Calculated properties

## ordered W0.1Mo0.9(101) surface (P4/mmm), t_film = 9.2 Å
optPBE-vdW results
remark: doubtful
DOS within ~0.2 eV of EF: 0.828 states/eV per atom

## Cl2CrH4O2 (C2/m), fluorine-for-oxygen substitution (FO), 1 of 6 replaced
DD-RSH-CAM results
remark: not the ground state; doubtful: the cell's symmetry or starting geometry may have kept it from a lower structure
theoretical largest gap near EF: 2.999 eV
largest atomic spin magnetic moment: 4.455 μ_B